DFT results

crystal & symmetry & system & theory & remark & result \\
\hline
AgCo$_{2}$Pd & P-6m2 & (1+1) SL & PBE & - & net magnetic moment 0.97 μB per atom \\
As$_{4}$Mo$_{2}$TaW & Pmm2 & - & r2SCAN & - & volume 16.5 Å³ per atom \\
bismuth(III) sulfide (Bi$_{2}$S$_{3}$) & - & atomically thin sheet & r2SCAN+D3(BJ) & - & formation energy -0.42 eV per atom \\
Ti4Al2BiSb & Pmm2 & 2 + 2 superlattice & PET-OMat-S (machine-learned potential) & - & bulk modulus 91 GPa \\
Fe$_{2}$Ru & Fmmm & - & PBE & - & density of states within about 0.4 eV of the Fermi level 1.101 states/eV per atom; spin polarisation near the Fermi level 8.12 %; largest spin moment on one atom 2.559 μB \\
germanium carbide (GeC) & - & atomically thin sheet, bilayer, 180° twist, C on top of Ge & rev-vdW-DF2 & - & electron affinity 3.26 eV \\
Al$_{4}$As$_{4}$GaInP$_{2}$ & Pmm2 & (1+1) SL & PET-OMAD-S (machine-learned potential) & - & volume 22.8 Å³ per atom \\
Ge$_{2}$PbSi & R3m & - & PBEsol & - & formation energy 0.24 eV per atom \\
GaInSe$_{2}$ & - & atomically thin sheet, double layer, interlayer rotation 180°, Se–Se eclipsed across the interface & PET-OMAD-S+D3(BJ) (machine-learned potential) & - & binding energy of the two layers 0.333 J/m² \\
niobium disulfide (NbS$_{2}$) & - & atomically thin sheet, bilayer, 180° twist, S on top of Nb & PBE & - & work function 6.21 eV \\
molybdenum sulfide selenide (MoSeS) & Pm & (1+1) SL & PBE+D3(BJ) & - & density 6.214 g/cm³; mean distance to the nearest neighbour 2.440 Å; lattice constant a 5.564 Å; lattice constant b 3.218 Å; lattice constant c 6.473 Å; β of the conventional cell 107.4 ° \\
HfN$_{2}$Sc & P4/mmm & (3+3) SL & SevenNet-l3i5 (machine-learned potential) & - & volume 11.6 Å³ per atom \\
In2AlGaSb4 & R3m & 1 + 1 superlattice & r2SCAN+D4 & - & calculated band gap 0.00 eV \\
Mo$_{2}$NbNi & Fm-3m & - & PET-OMat-S (machine-learned potential) & - & volume 15.2 Å³ per atom \\
AlInB2Sb4 & P-4m2 & 2 + 2 superlattice & PBE+D3(BJ) & - & formation energy 0.38 eV per atom \\
InGaSTe & - & sheet & PBE+D3(BJ) & doubtful & ionization potential 5.23 eV \\